DFT-LDA gives Al4Sb2AsP [P-42m] (remark: doubtful: it includes the strain energy of another functional's geometry) an enthalpy of mixing ΔH_mix from the P-43m end members Al₄Sb₃P and Al₄As₃P of 19.39 meV per atom.